First-principles data

Q: What does hybrid DFT (HSE06) give for oxygen interstitial close to the amorphous Al2O3/amorphous In3GaZn2O8 interface (2.4 Å into the amorphous In3GaZn2O8 from interface 1, bonded to 2 Ga + 1 O at charge +2, bonded to 2 Ga + 1 Zn at charge -2) (remark: one site in one model; the defect moves or rebonds away from this site; this method missed its lab check; includes rebonding)?
A: The Franck–Condon (vertical) transition level from charge +1 to 0, above Ev of a-In3GaZn2O8 is 2.82 eV, the E_relax after vertical transition (+1 → 0) is 1.71 eV and the mass-weighted atomic displacement on charge capture or emission, ΔQ (+1/0) is 5.2 amu^½ Å.